formula; symmetry; system; method; r2SCAN-calculated critical temperature for superconductivity at an electron doping level of 0.05 per atom [K]; r2SCAN superconducting transition temperature from anisotropic theory with 0.05 added electrons per atom [K]; r2SCAN electron-phonon coupling constant λ at a doping of 0.05 electrons per atom; logarithmic average phonon frequency ω_log at a doping of 0.05 electrons per atom in r2SCAN [meV]
Ta₂CaN₄; C2/m; carriers: electrons, per-atom: 0.05; r2SCAN; 2.0; 2.7; 0.46; 26.3